DFT results

| formula | method | d_min(adatom–Te) at the lowest-energy adsorption site [Å] | zad − z_top(clean) at the lowest-energy site [Å] | Bader charge at the preferred adsorption site [e] | adatom spin moment magnitude (Hirshfeld) at the preferred adsorption site [μ_B] |
|---|---|---|---|---|---|
| isolated Na adatom on single-layer MoTe2 | r2SCAN+rVV10 | 3.06 | 2.26 | 0.88 | 0.00 |